| Formula | System | Theory | Remark | Energy position of peak 5 of 5 in the O K-edge X-ray absorption near-edge structure [eV] |
|---|---|---|---|---|
| amorphous indium gallium zinc oxide with an atomic ratio of In:Ga:Zn = 10:1:1 | O atom (neighbours Zn at 1.90 Å (which has 5 O), In at 2.13 Å (5 O), In at 2.14 Å (6 O)), defect-free, quenched sample 5, 1 eV broadening, energy scale calibrated to ZnO's measured peak | r2SCAN with a full core hole | such values missed their lab check; a learned potential made the glass | 545.8 |
| a-In-Ga-O (cation ratio In:Ga = 2:1) | O atom (neighbours Ga at 1.91 Å (which has 4 O), In at 2.11 Å (5 O), In at 2.17 Å (6 O), Ga at 2.19 Å (5 O)), defect-free, quenched sample 1, 1 eV broadening, energy scale calibrated to ZnO's measured peak | r2SCAN with half a core hole | such values missed their lab check; a learned potential made the glass | 545.0 |
| low-density amorphous InGaZnO4 (5.24 g/cm³) | O atom (neighbours In at 2.07 Å (which has 5 O), In at 2.13 Å (6 O), In at 2.15 Å (5 O)), defect-free, quenched sample 6, 1 eV broadening, energy scale calibrated to ZnO's measured peak | r2SCAN with a full core hole | such values missed their lab check; a learned potential made the glass | 545.3 |